Crystal, Symmetry, Functional, Magnetic moment [μ_B/atom]
MnCrO3, Pbcn, DFT-r2SCAN, 0.00